Computed values

Compound  Case  Theory  Remark  Desorption energy of the etch product [eV]
HfO2(-111) (monoclinic, chlorinated surface, 9.2 Cl/nm²)  reaction Hf(tfac)* + 3 Cl* → Hf vacancy + HfCl3(tfac)(g) (tfac = trifluoroacetylacetonate) at a top Hf atom (originally bonded to 4 O and 3 Cl), 1.31 nm² slab cell  rev-vdW-DF2//r2SCAN+rVV10  not checked against measurements; includes the strain of a crowded layer; may include a rearrangement of the surface  1.74
α-AlF3(11-20)  reaction Al(CH3)2* + F* → Al vacancy + AlF(CH3)2(g) at a top Al atom (originally bonded to 5 F), 1.39 nm² slab cell  r2SCAN+rVV10  not checked against measurements; a state may be metastable  2.73
amorphous Al2O3 with 7.2 F per nm²  reaction AlH* + 2 F* → Al vacancy + AlHF2(g) at a top Al atom (originally bonded to 2 O and 2 F), 1.11 nm² cell  r2SCAN+rVV10  not checked against measurements; one patch of a glass that a learned potential made; the surface is metastable, as it has a lower form  3.13